compound	symmetry	system	method	remark	result
PtAu$_5$Ag$_4$	P4/mmm	(101)-oriented surface, 11.3 Å film	HSE06	doubtful	electronic DOS in a window of about ±0.2 eV centered on the Fermi energy 0.302 states/eV per atom
Sc$_4$Ir$_3$Ag	R$\bar{3}$m	(11$\bar{2}$0)-oriented surface, 6.8 Å film	r²SCAN	-	electronic DOS in a window of about ±0.2 eV centered on the Fermi energy 0.638 states/eV per atom
Mg4YCu2	R-3m	(10-11) surface, 8.1 Å film	LDA	-	electronic DOS in a window of about ±0.2 eV centered on the Fermi energy 0.624 states/eV per atom
PdAg$_3$	P6$_3$/mmc	(10$\bar{1}$1)-oriented surface, 10.1 Å film	optB86b-vdW	-	electronic DOS in a window of about ±0.2 eV centered on the Fermi energy 0.265 states/eV per atom
CaY$_2$Au$_3$	P4/mmm	-	HSE12s+SOC	-	electronic DOS in a window of about ±0.2 eV centered on the Fermi energy 0.488 states/eV per atom
Ti$_2$Nb$_2$In	-	(010) film, about 11 Å thick (on the ordered crystal's own axes), with Ga for the outermost In	PBEsol	-	electronic DOS in a window of about ±0.2 eV centered on the Fermi energy 1.239 states/eV per atom; electron spin polarization in an energy window around E$_F$ 2.43 %; largest local magnetic moment (spin contribution) 0.098 μ_B
ordered Hf$_{0.5}$Ti$_{0.5}$N	R$\bar{3}$m	-	HSE06	-	electronic DOS in a window of about ±0.2 eV centered on the Fermi energy 0.326 states/eV per atom; average Fermi velocity 7.736 10⁵ m/s
Ti$_4$AuZnC$_2$	P$\bar{6}$m2	(11$\bar{2}$0)-oriented surface, 7.6 Å film	HSE06	-	electronic DOS in a window of about ±0.2 eV centered on the Fermi energy 0.427 states/eV per atom
Ir$_7$Rh$_3$	C2/m	(010)-oriented surface, 3.8 Å film	r²SCAN	-	electronic DOS in a window of about ±0.2 eV centered on the Fermi energy 1.919 states/eV per atom
Y$_3$PtIn$_3$Sn$_2$	P$\bar{6}$2m	(10$\bar{1}$0)-oriented surface, 13.0 Å film	HSE06	-	electronic DOS in a window of about ±0.2 eV centered on the Fermi energy 0.262 states/eV per atom
Zr$_4$ZnIn	C2/m	(110)-oriented surface, 14.5 Å film	PBEsol	-	electronic DOS in a window of about ±0.2 eV centered on the Fermi energy 0.807 states/eV per atom
Mg$_3$Zn$_2$Sn	P4/mmm	(110)-oriented surface, 7.0 Å film	LDA	-	electronic DOS in a window of about ±0.2 eV centered on the Fermi energy 0.374 states/eV per atom
FePt5Zn4	P4/mmm	(110) surface, 7.9 Å film	optB88-vdW	-	electronic DOS in a window of about ±0.2 eV centered on the Fermi energy 0.485 states/eV per atom; electron spin polarization in an energy window around E$_F$ -38.41 %; largest local magnetic moment (spin contribution) 3.133 μ_B
Heusler TiCo2Al	Fm-3m	(110) surface, 8.1 Å film	LDA	-	electronic DOS in a window of about ±0.2 eV centered on the Fermi energy 0.807 states/eV per atom; largest local magnetic moment (spin contribution) 0.000 μ_B
Sc3NiZn2	P4/mmm	(101) surface, 12.3 Å film	HISS	-	electronic DOS in a window of about ±0.2 eV centered on the Fermi energy 0.476 states/eV per atom
V$_2$MoB$_4$	Immm	-	r²SCAN+SOC	-	electronic DOS in a window of about ±0.2 eV centered on the Fermi energy 0.377 states/eV per atom